Computed values

crystal	symmetry	case	functional	remark	result
Sr2SH2	P-3m1	-	r²SCAN	-	lattice constant a 4.216 Å; lattice constant c 6.888 Å; density 3.277 g/cm³; mean distance to the nearest neighbour 2.614 Å; mean distance from Sr to its 4 nearest neighbours 2.569 Å
AuCr4GaS8	F-43m	-	PBEsol	not the ground state	lattice constant a 9.949 Å
SrMg9Y2	C2/m	lead on the magnesium site (PbMg) (site 2 of 3), 1 out of 27	PBEsol	-	lattice constant a 10.52 Å; lattice constant b 6.076 Å; lattice constant c 10.46 Å; mean distance from the doped site to its 6 nearest neighbours 3.102 Å; change in volume per atom 0.002 %
Mg2YPd	Cmcm	Pt substituting for Pd, 1 in 6	r²SCAN	-	lattice constant a 4.182 Å; lattice constant b 10.16 Å; lattice constant c 8.256 Å; mean distance from the doped site to its 9 nearest neighbours 2.826 Å; change in volume per atom -0.179 %
ordered LaAu2In0.5Ga1.5	P-4m2	-	r²SCAN	-	lattice constant a 4.495 Å; lattice constant c 10.72 Å
YRhPdIn	F-43m	-	r²SCAN	-	lattice constant a 6.680 Å; density 9.205 g/cm³; mean distance to the nearest neighbour 2.892 Å; shortest distance between two atoms 2.892 Å
YSi2	P6/mmm	platinum on the silicon site (PtSi), 1 out of 16	r²SCAN	-	lattice constant a 4.067 Å; lattice constant c 3.995 Å; mean distance from the doped site to its 3 nearest neighbours 2.344 Å
CaZn2	P6_3/mmc	magnesium on the zinc site (MgZn) (6-fold site), 1 out of 24	r²SCAN	-	lattice constant a 5.574 Å; lattice constant c 8.836 Å; mean distance from the doped site to its 6 nearest neighbours 2.790 Å; change in volume per atom 1.710 %